Calculated properties

non-crystalline InGaZnO$_{4}$ formed by cooling at 270 kelvin per picosecond, O atom (bonded to 2 In and 1 Ga; 3.09 Å from the defect) at an O vacancy holding two H (charge +2; as one H on metal and a hydroxyl; the missing O was bonded to 2 In, 1 Ga and 1 Zn; nearest metals Ga at 1.7 Å, Zn at 2.2 Å, In at 2.3 Å, In at 2.3 Å and In at 3.7 Å) by r²SCAN (remark: not checked against measurements; a learned potential made the glass; without the cell's charged background, about 0.2 eV higher per unit of positive charge; with the core hole its sign may differ) -> initial-state O 1s core-level shift (CLS) from the mean O binding energy in the defect-free film -0.04 eV, O 1s binding energy shift without final-state effects, relative to the same atom in the absence of the defect 0.23 eV